| Compound | Space group | System | Functional | Remark | Result |
|---|---|---|---|---|---|
| reaction Ti(N(CH3)2)2(NH3)(Cp)* → Ti(HN(CH3)2)(N(CH3)2)(NH2)(Cp)* on N/Ti-terminated TiN(100) | - | - | optB88-vdW//rev-vdW-DF2 | this method puts whole depositions too far uphill | reaction energy (each species adsorbed separately) -0.13 eV |
| Si-doped MgZnO2 (Pmc2₁) with 3.12% of the Zn sites replaced by Si (6.6×10²⁰ cm⁻³) | - | neutral dopants arranged periodically in an ordered alloy, fixed undoped r2SCAN cell, without spin-orbit interaction | LAK on r²SCAN geometries | not checked against measurements | Fermi level above the conduction band edge 1.086 eV |
| extra O atom at an interstitial site near the amorphous HfO2/amorphous InGaZn4O7 interface | - | 0.5 Å from interface 1 in a-InGaZn4O7, bonded to 2 O for q = +2 and to 2 Hf + 1 Zn for q = -2 | HSE06 | one site in one model; a metastable level; the defect moves or rebonds away from this site; this method missed its lab check; includes rebonding | mass-weighted displacement ΔQ between the charge states (0/-1) 6.6 amu^½ Å |
| β-Si3N4(0001) with 6.0 NH2 and 6.0 NH per nm² | - | band of the rock of CH2 bonded to C and N (mixed with the rock of CH3 bonded to C; one mode per cell) at the reacting site after the step N-H* + Hf(NEtMe)4 → N-Hf(NEtMe)3* + HNEtMe, 1.5 nm² cell | r²SCAN+rVV10 | not checked against measurements; the product may have lower forms | infrared intensity (per cell, field normal to the surface) 0.1 km/mol |
| Al4Sb3As | #215 | W_i defect, ordered alloy, elemental reference states for all atomic chemical potentials | rev-vdW-DF2 with HSE06 band edges | a lower state may be missing; not checked against measurements | formation energy with Fermi level in mid gap 3.78 eV; most stable charge with Fermi level in mid gap 1 e |
| the aqueous cleavage of the Si-Si bond of Si(OH)3-SiH2SiH3 (a cluster model of silicon) by water | - | 3 further explicit waters, in pure water, associative path | ωB97M-V/C-PCM//B3LYP-D4 | this method missed its lab check | Gibbs energy of the reactant complex relative to the separated reactants (25 °C) 13.8 kJ/mol; Gibbs energy of the first intermediate relative to the separated reactants (adduct, 25 °C) 56.4 kJ/mol; Gibbs energy of the second transition state relative to the separated reactants (Si-Si breaks and H transfer, 25 °C) 96.8 kJ/mol; Gibbs energy of the second intermediate relative to the separated reactants (with the bond broken and a new group on the center, 25 °C) 65.1 kJ/mol; Gibbs energy of the third transition state relative to the separated reactants (2 H transfers, 25 °C) 74.7 kJ/mol; Gibbs energy of the product complex relative to the separated reactants (25 °C) -94.0 kJ/mol |
| Ru(0001) with no preadsorbed species | - | band of the symmetric C-H stretch of CH3 bonded to C (2 modes per cell) at the reacting site after the step SiH3(NiPr2) → SiH3* + NiPr2*, simulation cell of 1.0 nm² | r²SCAN+rVV10 | not checked against measurements; the product may have lower forms | infrared intensity (per cell, field normal to the surface) 14 km/mol |
| amorphous In2O3 (a-In2O3) | - | H atom (neighbours In at 1.75 Å (which has 4 O); nearest O at 2.56 and 2.69 Å) at an O vacancy with one H 2.8 Å away (charge -1; as H on metal; the missing O was bonded to 4 In; the metals nearest to the vacant site are In at 1.8 Å, In at 2.1 Å, In at 2.1 Å, In at 2.6 Å and In at 3.7 Å) | r2SCAN | such values missed their lab check, which had only other elements; a learned potential made the glass; it may ionize in a larger cell; metals trap two of the electrons, and in HSE06 such forms are almost never as stable as charge +1 | quadrupole coupling C_Q of ²H 0.054 MHz; field-gradient asymmetry η 0.10 |
| non-crystalline In-Zn oxide of metal composition In:Zn = 1:2 | - | Zn atom (bonded to 4 O; 3.82 Å from the defect) at an O vacancy with one H 2.5 Å away (charge -1; as H on metal; the missing O was bonded to 1 In and 3 Zn; the metals nearest to the vacant site are In at 1.6 Å, Zn at 1.8 Å, Zn at 1.8 Å, Zn at 2.1 Å and In at 3.4 Å) | r2SCAN | such values missed their lab check; a learned potential made the glass; it may ionize in a larger cell; metals trap two of the electrons, and in HSE06 such forms are almost never as stable as charge +1 | quadrupole coupling C_Q of ⁶⁷Zn -20.2 MHz; field-gradient asymmetry η 0.33 |
| fluorinated MgO(111) with 13.1 bridging F per nm² and 2.2 adsorbed HF per nm² | - | cell area 0.92 nm² | r²SCAN+rVV10 | - | mean Bader charge (added H bonded to 1 F) 0.75 e; mean H-F bond length (added H bonded to 1 F) 0.937 Å |
| an O vacancy near the interface of orthorhombic HfO2(100) on amorphous SiO2 | - | 5.8 Å into the orthorhombic HfO2 from interface 1, total charge 0, reaction: among the atoms of the O vacancy + H2, a step that breaks Hf-H and forms Hf-H and Hf-H | HISS | one path at one site in one model; a more direct path may be much lower; a doubtful saddle; no saddle lies above both ends; not checked against measurements | energy of the transition state relative to the neutral site alone and H2 in the gas -0.42 eV |
| NH2O⁻-mediated scission of the Si–As bond in SiH2(OH)–AsH2 in water (Si:As cluster model) | - | associative pathway, 3 additional explicit waters, etchant concentration 1 mol/L | DLPNO-CCSD(T)/CBS//B3LYP-D4 plus ωB97M-V/SMD solvation | this method missed its lab check; the change with temperature is unreliable | log10 of the Eyring rate per bond in s⁻¹ (80 °C, 1 mol/L of etchant) 6.9 |
| the reaction NiCp(NO)* → Ni(NO)* + (Cp)* on Al/Ni-terminated NiAl(110) precovered with 6.4 CH3 per nm² | - | 0.94 nm² cell | harmonic transition-state theory on rev-vdW-DF2 | this method missed its lab check on clean surfaces' barriers; a lower path may have been missed; only an estimate, as no saddle converged; may be too fast, as any rise to the separated fragments isn't counted | log10 of the forward rate constant in s⁻¹ (200 °C) -10.2; log10 of the forward rate constant in s⁻¹ (300 °C) -5.8; log10 of the forward rate constant in s⁻¹ (400 °C) -2.6; log10 of the reaction probability per collision from the gas (300 °C, if the layer doesn't block it) -9.9 |
| extra Ni atom in amorphous SiOₓ with x = 1.5 | - | average of the lowest-energy sites of the cells | HSE06 on r²SCAN geometries | not checked against measurements; the glass is a bond-switching model; this method may prefer other sites; inside a band | transition level above valence band (+2/+1) -0.08 eV |
| diamond cubic silicon | - | Br_Si defect, +2 charge state with 1 unpaired e⁻ | HSE06 | from a small supercell, whose images affect the defect strongly; rough, as an atom is too loosely held to be harmonic | on-site force constant of Br (softest direction) 1.6 eV/Å²; on-site force constant of Br (intermediate direction) 1.6 eV/Å²; on-site force constant of Br (stiffest direction) 2.6 eV/Å² |
| B at the fcc Cu Σ19(331)[1-10] symmetric tilt grain boundary | - | minimum-energy interstitial configuration, one solute per 1.11 nm² | r2SCAN | this method missed its lab check | segregation energy from an interstitial site in bulk Cu (negative if bound) -1.63 eV |
| Hf0.5Zr0.5O2:(Ba,W) in the polar Pca2₁ phase, on 3.12% and 3.12% of cation sites respectively | - | zero pressure, single Hf15Zr15BaWO64 SQS realization, uniform (no nucleation or domain walls) switching through the tetragonal phase | r²SCAN+rVV10 | not checked against measurements; the tetragonal structure is no minimum here, so the path may pass by others | switching barrier 46.1 meV per formula unit; energy of the reversed state relative to the start, with the dopants left in place -10.6 meV per formula unit; spontaneous polarization (half the charge switched along c) 52.3 μC/cm² |
| non-crystalline Ga-Zn oxide of metal composition Ga:Zn = 5:1 | - | O atom (bonded to 3 Ga; 2.48 Å from the defect) at an O vacancy holding two H (charge 0; as two H on metals; the missing O was bonded to 3 Ga; nearest metals Ga at 1.7 Å, Ga at 1.9 Å, Ga at 2.0 Å, Ga at 3.2 Å and Zn at 3.2 Å) | r2SCAN | not checked against measurements; a learned potential made the glass; includes a lasting rearrangement of the glass; with the core hole its sign may differ | initial-state O 1s binding-energy shift (relative to its element's mean in the defect-free film) -0.21 eV; initial-state O 1s binding-energy shift (relative to the same atom without the defect) -0.55 eV |
| adsorbate-free GaSb(110) | - | reaction AsH3(g) → AsH2* + H* (dissociative adsorption; AsH2 goes to the Ga atom and H to the Sb atom) at two bonded surface atoms (bare Ga and bare Sb), surface supercell of 1.58 nm² | transition-state theory on ωB97M-V//r²SCAN+rVV10 | r2SCAN+rVV10 missed its lab check on barriers | log10 of the rate of crossing the barrier in s⁻¹ (from the gas at 1 Torr, per free site, 400 °C) -2.7; log10 of the rate of crossing the barrier in s⁻¹ (from the gas at 1 Torr, per free site, 550 °C) -1.6; log10 of the rate of crossing the barrier in s⁻¹ (from the gas at 1 Torr, per free site, 700 °C) -0.9; log10 of the rate constant of crossing the barrier in s⁻¹ (from the adsorbed state, 400 °C) 2.8; log10 of the rate constant of crossing the barrier in s⁻¹ (from the adsorbed state, 550 °C) 4.6; log10 of the rate constant of crossing the barrier in s⁻¹ (from the adsorbed state, 700 °C) 5.9 |
| cyclo[C(CH2)CHCHCHCH] adsorbed on Al-terminated D023-ZrAl3(110) | - | - | detailed balance with unit sticking on r²SCAN+rVV10//rev-vdW-DF2 | the same calculation in rev-vdW-DF2 missed its lab check on binding energies | log10 of the desorption rate constant in s⁻¹ (200 °C) -4.8; log10 of the desorption rate constant in s⁻¹ (300 °C) -1.0; log10 of the desorption rate constant in s⁻¹ (400 °C) 1.6 |
| zinc blende aluminum antimonide | - | vanadium-on-Al substitution | r²SCAN+rVV10 | - | unpaired electrons (charge 0) 2; unpaired electrons (charge -1) 3; local moment on the V atom (charge 0, in its PAW sphere) 2.13 μB; local moment on the V atom (charge -1, in its PAW sphere) 2.48 μB |
| interstitial Ge in amorphous MoN | - | initial guess: largest voids, structure relaxed, mean across sites | r2SCAN | a learned potential made the glass | Bader charge of Ge (at rest) 0.36 e; Bader volume of Ge (at rest) 15.1 Å³; magnetic moment of Ge (at rest) 0 μB; distance from Ge to its nearest atom (at rest) 2.05 Å |
| HZO | #7 | nearest-neighbor La_Hf–V_O pair, polar orthorhombic phase, Hf and Zr in alternate (001) planes, charge -3, on the O site with 2 Hf at 2.04 to 2.13 Å and 1 Zr at 2.17 Å, atom: Hf with 6 O at 2.07 to 2.30 Å, 2.1 Å from the defect | r²SCAN ΔSCF | such values missed their lab check, which had only other elements; the frozen core may make Hf's shifts 10 to 20% too large | core-level Hf 4f binding-energy shift (relative to the perfect crystal) -1.87 eV; initial-state part of the Hf 4f shift (relative to the perfect crystal) -0.94 eV; final-state (screening) part of the Hf 4f shift (relative to the perfect crystal) -0.93 eV |
| formation of [Co(C2H4NO2)2(H2O)2]⁺ from [Co(C2H4NO2)(H2O)4]²⁺ and C2H4NO2⁻ with release of 2 H2O in aqueous solution | - | ligand, in any protonation state: glycinate | ωB97M-V/SMD//B3LYP-D4 with 12 explicit outer waters plus a DLPNO-CCSD(T) correction found without them | the same calculation in ωB97M-V/SMD missed its lab check; the method's mean absolute error on like measurements is 2.3 log units | log10 of the binding constant at 25 °C 12.7 |
| boron nitride | - | N PKA, hexagonal BN structure, bonded to 3 B, 192-atom cell at 0 K, at r2SCAN+rVV10's lattice, kicked about 3° off [-1010], 3° from pointing at a bonded neighbour, on a line that passes 0.1 Å from the B atom 1.4 Å ahead, one trajectory after a recoil of 88.7 eV | r2SCAN | not checked against measurements | energy stored in the relaxed damage 10.98 eV |
| cubic boron arsenide | - | nearest-neighbor As_B–Si_B pair, charge -1, atom: As with 3 B at 2.04 to 2.06 Å and 1 As at 2.72 Å, bonded to the defect's own As | r²SCAN ΔSCF | such values missed their lab check; one k-point can split like atoms by about 0.3 eV | core-level As 3d binding-energy shift (relative to the perfect crystal) -1.45 eV; initial-state part of the As 3d shift (relative to the perfect crystal) -1.21 eV; final-state (screening) part of the As 3d shift (relative to the perfect crystal) -0.24 eV |
| 4H-silicon carbide | - | nearest-neighbor Ga_Si–C_i pair, 4H polytype, charge 0, spin 1/2, on the quasi-cubic site of Si, about Cs symmetry, nucleus: Si with 4 C at 1.86 to 1.90 Å, 3.27 Å from the atom with the most spin, mean of 2 alike | DD-PBE0 on HSE06 geometries | - | net spin on the atom (in its Voronoi cell) 0.006 electrons |
| BAs (F-43m) with a substitutional germanium concentration of 1.1×10²¹ cm⁻³ (3.12% of the arsenic sublattice) | - | neutral dopants arranged periodically, fixed undoped r2SCAN cell, without spin-orbit interaction | LAK on r²SCAN geometries | not checked against measurements | Fermi level below the valence band edge 0.371 eV; Fermi level below the conduction band edge 2.018 eV |
| InAs (F-43m) with Ca on 6.25% of the In sites (1.1×10²¹ cm⁻³) | - | periodic array of neutral dopants, at the undoped r2SCAN+rVV10 lattice, no spin-orbit coupling | r2SCAN | the same calculation in HSE06 missed its lab check | rise of the absorption edge (undoped host with as many holes in rigid bands) 0.555 eV; optical effective mass (undoped host with as many holes in rigid bands) 0.499 m_e; unscreened plasma energy (undoped host with as many holes in rigid bands) 1.75 eV |
| monoclinic hafnia | - | nearest-neighbor Mg_Hf–V_O pair, 3-coordinate O site, mean O–Hf bond length 2.08 Å, spin-only moments 0 μB (charge 0) and 1 μB (charge -1), charge 0 in a higher-lying local minimum | HISS | - | mass-weighted displacement ΔQ between the charge states (0/-1) 3.33 amu^½ Å; largest displacement of an atom between the charge states (0/-1) 0.16 Å |
| amorphous In-Ga-Zn-O (In:Ga:Zn = 1:3:6) | - | Zn atom (bonded to 4 O; 2.49 Å from the defect) at interstitial H (charge -1; as a hydroxyl; nearest metals Zn at 2.5 Å, Zn at 2.6 Å, In at 2.7 Å, In at 2.8 Å and In at 3.1 Å) | LAK on r²SCAN geometries | such values missed their lab check; a learned potential made the glass; metals trap two of the electrons, and in HSE06 such forms are almost never as stable as charge +1 | quadrupole coupling C_Q of ⁶⁷Zn 29.1 MHz |
| GaAlSb2 | #115 | Sn_Sb defect, ordered alloy, elemental reference states for all atomic chemical potentials | r²SCAN+rVV10 with HSE06 band edges | not checked against measurements | formation energy with Fermi level in mid gap 0.87 eV; most stable charge with Fermi level in mid gap -1 e |